Within HLE16, AgGaS4Zn2 (I-42m, No. 121) is found to have an electron effective mass of 0.29 electron masses.
Within PBEsol, neutral v_Eu in EuO2Rb (R-3m, No. 166) (28-atom cell, from the pure elements) is found to have a formation energy of 8.22 eV.
A neutral N vacancy (site 6 of 6) in HfZr4TiN6 (P3m1) (36-atom cell) was studied in HISS+SOC, where its density of states within about 0.4 eV of the Fermi level equals 0.287 states/eV per atom.
Within r2SCAN, a (100)-oriented Al3GaInP5 surface (Imm2, No. 44) (3.9 Å film) is found to have an ionization energy of 5.83 eV.